First-principles data

Ag2ZnGeS2Se2 (Fmm2) by HSE06 => calculated smallest direct gap 1.109 eV
MgSnZn<sub>2</sub>O<sub>4</sub> (magnesium tin zinc oxide) (Pmm2, #25) by r2SCAN => formation energy from the elements -1.67 eV atom⁻¹
LuZnPO (R-3m, #166), -2.4% uniaxial strain along [1-100] by r2SCAN => strain energy E<sub>s</sub> 4.873 meV atom⁻¹, uniaxial tensile stress (negative in compression) -4.138 GPa
ordered YGa<sub>1.5</sub>Al<sub>1.5</sub> (Pmmm, #47) by r²SCAN+SOC => V/N 19.0 Å³ per atom